Calculated properties

compound  space group  theory  volume [Å³ per atom]
WAl2Ba3O9  P-3m1  PET-OMat-S+D3(BJ) (machine-learned potential)  12.6
LiScAuGa  F-43m  AM05  16.0
W3ZrTi2N6  P4/mmm  PET-OMat-S (machine-learned potential)  10.4
Zn4BeSe3Te2  Imm2  r²SCAN  23.8